Simulation summary

When a film of tantalum nitride (112̄0) [P6̄m2] on orthorhombic TlAgTe(001) is calculated with r2SCAN+rVV10, the shortest distance across is 2.56 Å and the interface dipole is 0.374 eV. We ran r2SCAN+rVV10 on P63/mmc BN(0001) on P-3m1 Mg3Sb2(0001), fit 2 and found that its work of separation is 0.294 J/m², its shortest distance across is 2.63 Å and its interface dipole is -0.477 eV. We ran HSE06+SOC on Zn0.125Cd0.875Se/Cd0.125Mg0.875Se0.8125Te0.1875 on Zn0.125Cd0.875Se(001) and found that its electron barrier from the first layer into the second is 0.998 eV, its hole barrier from the first layer into the second is 0.327 eV, its calculated first layer's gap is 1.45 eV and its calculated second layer's gap is 2.77 eV. We ran r2SCAN+rVV10 with HSE06 band edges on tetragonal lutetium orthovanadate (110)/tetragonal tin dioxide (100), lattice match 2 and found that its valence offset (film less substrate) is -0.354 eV and its conduction offset (film less substrate) is 1.21 eV.